Computed values

Within G0W0@ωB97X-D3(BJ)//ωB97X-D3(BJ), gaseous ZnEt2(NMe3) (name: diethyl(trimethylamine)zinc) (remark: not checked against measurements) is found to have a negative of the energy of occupied level 20 relative to vacuum, counted from the highest, degenerate levels grouped of 19.1 eV, a negative of the energy of occupied level 21 relative to vacuum, counted from the highest, degenerate levels grouped of 19.3 eV, a negative of the energy of occupied level 22 relative to vacuum, counted from the highest, degenerate levels grouped of 20.4 eV, a negative of the energy of occupied level 23 relative to vacuum, counted from the highest, degenerate levels grouped of 23.0 eV, a negative of the energy of occupied level 24 relative to vacuum, counted from the highest, degenerate levels grouped of 23.5 eV and a negative of the energy of occupied level 25 relative to vacuum, counted from the highest, degenerate levels grouped of 29.4 eV.